Simulation summary

amorphous Ga-Zn oxide (Ga:Zn = 1:1), O atom (bonded to 1 Ga and 3 Zn; to 4 Zn without the defect; 2.40 Å from the defect) at an O vacancy (charge +2; the missing O was bonded to 2 Ga and 2 Zn; nearest metals Ga at 1.9 Å, Zn at 2.2 Å, Zn at 2.3 Å, Ga at 3.3 Å and Zn at 3.6 Å); LAK on r2SCAN geometries (remark: such values missed their lab check; a learned potential made the glass; includes a lasting rearrangement of the glass); NQCC C_Q for ¹⁷O: -4.50 MHz
amorphous phase of In-Ga-Zn-O with 2:3:1 cation stoichiometry, O atom (bonded to 1 In, 1 Ga and 1 Zn; 2.85 Å from the defect) at an O vacancy (charge 0; the missing O was bonded to 2 Ga and 1 Zn; nearest metals Ga at 1.5 Å, Zn at 1.8 Å, In at 2.5 Å, Ga at 3.0 Å and Zn at 3.2 Å); LAK on r2SCAN geometries (remark: such values missed their lab check; a learned potential made the glass); NQCC C_Q for ¹⁷O: 5.38 MHz